Simulation summary

Within DFT-r2SCAN, Si substitutional for W at the C11b WSi<sub>2</sub> (211) twin boundary (interface area per antisite atom A = 0.85 nm²) (remark: not checked against measurements) is found to have a segregation energy at the most stable site, relative to a substitutional site in bulk WSi<sub>2</sub> (negative = favorable segregation) of -2.37 eV.